PBEsol ΔSCF on r2SCAN+rVV10 geometries gives a Hf atom (in Cl3GaHHfO2; bonded to O and 3 Cl, and to O of the surface) of the adsorbed product of the step Ga-O-H* + HfCl4 → Ga-O-HfCl3* + HCl (earlier: GaMe3 binds at O-H and loses Me as CH4, then H2O replaces the grafted group's Me with OH, releasing CH4 (twice)) on low-cristobalite SiO$_2$ (101) facet terminated by single silanols at 4.9/nm² (coverage 0.61 × 10¹⁴ cm⁻²) (remark: its lab check passed, but had no case like this; its calibration, in a metal, may not carry over; the product may have lower forms; less sure for a transition metal in a compound) a core-level Hf 4f7/2 binding energy (from the vacuum level of the adsorbate-free surface, calibrated to one measured line) of 22.24 eV.